DFT results

Formula; Space group; Case; Functional; Remark; Result; lab value
Ba1 Cu1 P3 Si2; P2_1/m, No. 11; Pb(Si) center, 1 in 8; N12; doubtful: it includes the strain energy of another functional's geometry; substitution energy 2.07 eV; -
TaIr3Si2; P4/mmm; -; HSE06; -; theoretical band gap 0.00 eV; -
HgMnO3; R-3; -; HLE17; -; largest spin moment on one atom 3.053 μB; -
Al2 As1 In4 P3 Sb2; R3, No. 146; -; GGA-PBEsol; -; energy of formation -0.16 eV/atom; -
Cd3 S3 Te1 Zn1; R3m, No. 160; -; OFR2; -; "theoretical widest gap near the Fermi level 0.884 eV; theoretical gap between filled and empty levels 0.884 eV"; -
Cu2 O5 Ru1; C2/m, No. 12; Vac(O)× center (4-fold site), 32-atom cell, from the pure elements; r²SCAN; -; defect formation energy 1.84 eV; -
Ir2 Mo1 Ti3; Cmmm, No. 65; (010) face, 13.1 Å film; GGA-PBEsol; -; work function 4.47 eV; -
Sb8SeS5Te6; Cm; -; rev-vdW-DF2; -; mean electron mass 0.18 m_e; -
Al4PAs3; P3m1; (11-20) surface, 9.9 Å film; WC; -; theoretical band gap 1.62 eV; -
TaNiGa; P31m; -; r²SCAN; -; "lattice constant a 6.293 Å; lattice constant c 3.687 Å"; -
Ca2 Mg1 S3; Immm, No. 71; -; GGA-PBEsol; -; "hole mass (harmonic mean over directions) 0.494 m_e; median energy of the optical transitions 6.198 eV; shear modulus (Hill average) 42.80 GPa; Young's modulus (Hill average) 105.5 GPa; Poisson's ratio (Hill average) 0.233; longitudinal speed of sound in a polycrystal 6.778 km/s"; -
Pd5 Se4; P2_1/c, No. 14; (010) face, 4.6 Å film; HISS; -; work function 5.65 eV; -
L12 Ni3Sn; Pm-3m; Ti substituting for Sn, 12.5% Ti; BLYP; -; density of states within about 0.4 eV of the Fermi level 0.786 states/eV per atom; -
Co3 Mn4 Ni1; P4/mmm, No. 123; (110) face, 4.0 Å film; MEAM (force field); -; surface energy 1.46 J/m2; -
fergusonite yttrium niobate; -; Na(Nb) center, 1 in 4; DSH; -; "theoretical widest gap near the Fermi level 4.467 eV; theoretical gap between filled and empty levels 4.467 eV; net spin moment of the cell 4 μB; largest spin moment on one atom 0.757 μB"; undoped YNbO4 (C2/c): optical gap = 4.3 eV (luminescence excitation spectrum)
Ag1 Au2; I4/mmm, No. 139; (001) face, 12.3 Å film; BEEF-vdW; -; work function 5.18 eV; -